Computed values

When Ga1 Se27 Ta52 in I4 (scheme: MBD-FI, parts: layers) is calculated with HSE06+TS (on r²SCAN+D4's structures), the exfoliation energy in HSE06+TS is 17.0 meV/Å².